Calculated properties

PBEsol predicts that Mg$_{3}$Al$_{2}$O$_{6}$ (space group R3m) (under biaxial strain of +0.8% in the (0001) plane) (remark: doubtful) has a directional harmonic mean hole mass ⟨1/m$_{h}$*⟩⁻¹ of 2.441 mₑ. PBE predicts that NaLi7O4 (space group Cm) (remark: doubtful) has a directional harmonic mean hole mass ⟨1/m$_{h}$*⟩⁻¹ of 3.008 mₑ. PBEsol predicts that LaLi$_{2}$InO$_{4}$ (space group C2/m) (pressurized to 10 GPa) has a directional harmonic mean hole mass ⟨1/m$_{h}$*⟩⁻¹ of 0.940 mₑ. PW91 gives ordered In$_{2}$S$_{2.5}$Se$_{0.5}$ (space group C2) a directional harmonic mean hole mass ⟨1/m$_{h}$*⟩⁻¹ of 0.668 mₑ. r2SCAN+rVV10 predicts that ordered In$_{0.25}$Ga$_{0.75}$Te$_{0.25}$Se$_{0.75}$ (space group P3m1) has a directional harmonic mean hole mass ⟨1/m$_{h}$*⟩⁻¹ of 0.243 mₑ, a G$_{VRH}$ of 17.74 GPa, an E$_{VRH}$ of 44.24 GPa, a C$_{11}$ of 86.60 GPa and a C$_{12}$ of 24.03 GPa. rSCAN predicts that ordered W$_{0.5}$Mo$_{0.5}$O$_{3}$ (space group P4mm) (remark: doubtful) has a directional harmonic mean hole mass ⟨1/m$_{h}$*⟩⁻¹ of 1.656 mₑ. optB86b-vdW predicts that rhombohedral CsGeI$_{3}$ has a directional harmonic mean hole mass ⟨1/m$_{h}$*⟩⁻¹ of 0.151 mₑ. vdW-DF-cx predicts that CaSc2ZrO6 (space group R32) has a directional harmonic mean hole mass ⟨1/m$_{h}$*⟩⁻¹ of 0.814 mₑ. PBEsol predicts that Ta$_{3}$VO$_{10}$ (space group Amm2) (remark: doubtful) has a directional harmonic mean hole mass ⟨1/m$_{h}$*⟩⁻¹ of 7.023 mₑ. SCAN predicts that HfWO$_{5}$ (space group C2) (under biaxial strain of +2.4% in the (100) plane) (remark: doubtful) has a directional harmonic mean hole mass ⟨1/m$_{h}$*⟩⁻¹ of 3.221 mₑ. PBEsol predicts that ordered Sn$_{0.5}$Si$_{0.5}$O$_{2}$ (space group I4$_{1}$md) has a directional harmonic mean hole mass ⟨1/m$_{h}$*⟩⁻¹ of 1.350 mₑ, a G$_{VRH}$ of 87.28 GPa, an E$_{VRH}$ of 230.7 GPa, a C$_{11}$ of 409.6 GPa and a C$_{12}$ of 10.01 GPa. r2SCAN gives InGaO3 (space group Cm) (remark: doubtful) a directional harmonic mean hole mass ⟨1/m$_{h}$*⟩⁻¹ of 4.452 mₑ. PBE gives ordered YSc$_{0.5}$Al$_{0.5}$N$_{2}$ (space group R$\bar{3}$m) (remark: doubtful: the gap is so narrow that the bands may be inverted) a directional harmonic mean hole mass ⟨1/m$_{h}$*⟩⁻¹ of 0.418 mₑ. LDA predicts that CdPtH$_{6}$ (space group R$\bar{3}$) (pressurized to 3 GPa) has a directional harmonic mean hole mass ⟨1/m$_{h}$*⟩⁻¹ of 0.461 mₑ. LDA gives KScTi$_{2}$O$_{6}$ (space group Fm$\bar{3}$m) a directional harmonic mean hole mass ⟨1/m$_{h}$*⟩⁻¹ of 0.978 mₑ, a G$_{VRH}$ of 109.5 GPa, an E$_{VRH}$ of 279.8 GPa, a C$_{11}$ of 405.2 GPa and a C$_{12}$ of 111.7 GPa. LDA predicts that MgCdPI (space group P3m1) (remark: doubtful) has a directional harmonic mean hole mass ⟨1/m$_{h}$*⟩⁻¹ of 0.109 mₑ.